DFT results

As measured, Ge3N4 (P31c) has a density of 5.25 g/cm³ (α) and a = 8.202, c = 5.941 Å (α). With DFT (PBEsol), we obtain for germanium nitride (Ge3N4) (space group P31c, No. 159) a density of 5.211 g/cm³, a mean distance to the nearest neighbour of 1.836 Å, a lattice constant a of 8.230 Å, a lattice constant c of 5.951 Å and a mean distance from the Ge site to its 4 nearest neighbours of 1.843 Å.

Calculations on MgSnGe2N4 (space group Cm) with DFT (PBEsol) yield a mean electron mass of 0.56 electron masses.